Simulation summary

Task: estimate the HSE06 result for NaAg3ZrS4 (space group P-43m).
Answer: bulk modulus B 31 GPa

Q: What does r²SCAN give for tetragonal WNb$_4$Si$_3$(1 0 1) surface (space group No. 140) (6.7 Å thick film)?
A: The E$_{surf}$ is 2.42 J m⁻².

Task: estimate the PET-OMat-S (machine-learned potential) result for the (11-20) surface of TlAsTe2 (space group R3m) (8.3 Å film).
Answer: E$_{surf}$ 0.13 J m⁻²

Task: estimate the HSE06 result for tetragonal CuPt$_2$Y (space group No. 139).
Answer: N(E) within ~0.2 eV of E$_F$ 0.257 states/eV per atom and average electron speed at the Fermi level 8.020 10⁵ m/s

Q: What does HSE06+D3 give for monoclinic TlCl$_3$ (space group No. 12)?
A: The volume per atom is 29.1 A^3/atom.

Task: estimate the HSE06 result for monoclinic CuLa$_3$O$_6$(1 1 0) surface (space group No. 10) (9.5 Å thick film).
Answer: average nearest-neighbour interatomic distance 2.072 Å, distance between the top and bottom atomic planes of the slab 8.084 Å and shortest nearest-neighbor distance 1.820 Å

Q: What does LDA give for neutral antisite In on the La sublattice in tetragonal GaInYLa (space group No. 99) (32-atom cell, chemical potentials of the pure elements) (remark: doubtful: it includes the strain energy of another functional's geometry)?
A: The formation enthalpy is 0.68 eV.

Task: estimate the r²SCAN result for tetragonal AlAu$_4$Ti$_3$(1 0 0) surface (space group No. 139) (6.6 Å thick film).
Answer: N(E) within ~0.2 eV of E$_F$ 0.691 states/eV per atom, spin polarization ratio near the Fermi energy 35.58 % and maximum spin magnetic moment on a single atom 1.077 μ_B

Task: estimate the GGA-PBEsol result for the neutral Co vacancy in cubic ZnCoSb (space group No. 216) (24-atom cell, chemical potentials of the pure elements).
Answer: formation enthalpy 0.22 eV

Q: What does r²SCAN give for a neutral Ni vacancy in MoNiB2 (space group P21/m) (32-atom cell)?
A: The N(E) within ~0.4 eV of E$_F$ is 0.296 states/eV per atom.

Q: What does PET-MAD-S 1.6 (machine-learned potential) give for neutral antisite Sb on the As sublattice (site 3 of 3) in tetragonal Ga$_3$As$_2$Sb (space group No. 115) (24-atom cell, chemical potentials of the pure elements)?
A: The formation enthalpy is 0.53 eV.

Q: What does r2SCAN+rVV10 give for a 2D form of Al$_2$S$_3$?
A: The E$_{vac}$ − E$_{VBM}$ is 7.21 eV.